Computed values

[r2SCAN meta-GGA] B5PAs3Sb (R3m, rhombohedral): electron effective mass m* = 0.31 mₑ
[r2SCAN meta-GGA] HgZn5Te6 (P1, triclinic): electron effective mass m* = 0.07 mₑ
[GGA-PBEsol] P3Cl14Br (I4/m, tetragonal), -2% uniaxial strain parallel to [110]: electron effective mass m* = 0.56 mₑ
[r²SCAN+D3(BJ)] 1T-PtS2 (P-3m1): electron effective mass m* = 0.30 mₑ
[MS2] AgGa4AlSe8 (P-42m): electron effective mass m* = 0.17 mₑ
[r2SCAN meta-GGA] Hf2MgO5 (Cmcm, orthorhombic) (remark: doubtful): electron effective mass m* = 0.51 mₑ
[GGA-PBEsol] AuNa2K3O2Te (P-4m2, tetragonal): electron effective mass m* = 1.09 mₑ
[GGA-PBEsol] TiMnBr6 (R-3, rhombohedral): electron effective mass m* = 0.80 mₑ
[mBJ] IrKSe2 (P-3m1, trigonal): electron effective mass m* = 0.48 mₑ
[rVV10] C6H6Se4 (P2_1, monoclinic): electron effective mass m* = 2.26 mₑ
[GGA-PBEsol] Al4InP4As (I-4, tetragonal) (remark: doubtful): electron effective mass m* = 0.33 mₑ
[r2SCAN meta-GGA] ScIn2AlN4 (P4/mmm): electron effective mass m* = 0.16 mₑ